Calculated properties

PBEsol gives CdZnSe<sub>2</sub> (P-4m2, tetragonal) ((001)-plane biaxial strain: +3%, cell clamped out of plane) an average electron effective mass of 0.06 mₑ.

PBE+D3(BJ) gives CuPt-ordered InGaP2 (R3m) (+1.5% biaxial strain in the (0001) plane) an average electron effective mass of 0.07 mₑ. When InGaP2 (partially ordered, R3m) is measured, the electron mass is 0.08 m_e (film, from linear shift of interface free-electron to acceptor line in GaAs/InGaP2 heterostructure, magneto-photoluminescence).

LDA predicts that a 2D sheet of Mo<sub>2</sub>S<sub>3</sub>Se has an average electron effective mass of 0.51 mₑ.

GFN1-xTB (tight binding) gives AlB<sub>3</sub>N<sub>4</sub> (Imm2, orthorhombic) (at a pressure of 1.5 GPa) an average electron effective mass of 1.28 mₑ.

LDA predicts that HgZnPI (Pmm2, orthorhombic) has an average electron effective mass of 0.15 mₑ.

PBEsol predicts that GeSiO<sub>4</sub> (I-4, tetragonal) ((110)-plane biaxial strain: +2.4%, cell clamped out of plane) has an average electron effective mass of 0.56 mₑ.

PBE gives KLiTa2O6 (R3) (-1.2% biaxial strain in the (0001) plane) an average electron effective mass of 0.78 mₑ.

PBE gives 21R-SiC (uniaxially strained by +0.75% along [0001]) an average electron effective mass of 0.52 mₑ. Measurements on unstrained SiC (α, P63mc) find an electron mass of 0.6 m_e (averaged effective mass).